Simulation summary

SnPbGe2Si8 (space group P1) by DFT (LDA) (remark: doubtful: it includes the strain energy of another functional's geometry) => ΔE<sub>mix</sub> vs. Cm SnGeSi<sub>4</sub> and Cm PbGeSi<sub>4</sub> 0.364 meV/atom